1. aqueous C3H3N2⁻, singlet; ligand, in any protonation state: pyrazole: ωB97M-V/SMD//B3LYP-D4 with 12 explicit outer waters average total charge on the outer waters (IAO analysis) -0.35 e
2. aqueous HPO4²⁻, singlet, protonated at phosphoryl O; ligand, in any protonation state: phosphate: ωB97M-V/SMD//B3LYP-D4 with 12 explicit outer waters average total charge on the outer waters (IAO analysis) -0.63 e